formula; symmetry; case; method; result; measured
scheelite-type yttrium orthovanadate; -; -; SG4; E − E(I41/amd) 29.60 meV per atom; -
Al2PoS4; No. 87; -; r2SCAN; static dielectric constant κ 11.7; -
OsP4 (osmium tetraphosphide); No. 20; -; r2SCAN; "unit cell dimension a 5.128 angstrom; lattice parameter b 10.66 angstrom; unit-cell edge length c 5.718 angstrom; volumetric mass density 6.672 g cm⁻³; mean nearest-neighbour (NN) spacing 2.211 angstrom"; OsP4 (r (CdP4 type), P21/c): density = 6.78 g/cm³ (298 K, X-ray density)
magnesium aluminum selenide (MgAl2Se4); No. 166; lattice parameters set to MgAl2S4 values; r2SCAN+D3(BJ); "mean nearest-neighbour (NN) spacing 2.317 angstrom; average distance from the Se site to the atoms in its nearest-neighbour shell 2.342 angstrom"; -
FeCo2AlC; P4/mmm; +2% biaxial strain in the (100) plane, other dimensions held; LDA; "density of states N(E) averaged over approximately E_F ± 0.2 eV 0.945 states/eV per atom; spin polarisation of the electronic states near the Fermi level -28.45 %; largest local spin magnetic moment μ_spin 0.421 Bohr magnetons"; -
MnNi2Ga; P4/mmm; on the lattice of MnIr2Ga; r2SCAN-L; theoretical electronic band gap 0.00 eV; unstrained MnNi2Ga (phase not stated): band gap = 0 eV (metallic, no gap)
Cu2MnSiSe4; I-42m; -; PET-OMat-S+D3(BJ) (machine-learned potential); "c44 33.44 GPa; Poisson's ratio (Voigt–Reuss–Hill average) 0.346; longitudinal wave velocity of the polycrystalline aggregate 4.510 km/s; transverse elastic wave velocity in the polycrystal 2.188 km/s; Debye temperature Θ_D from the average sound velocity 264.8 K"; -
intermetallic Mg3Ru; No. 194; -; MACE-MPA-0 (machine-learned potential); "G_H 27.99 GPa; isotropic Young's modulus in the Voigt–Reuss–Hill (VRH) scheme 74.47 GPa; c11 105.3 GPa; c12 68.64 GPa; c13 38.62 GPa; c33 157.1 GPa"; -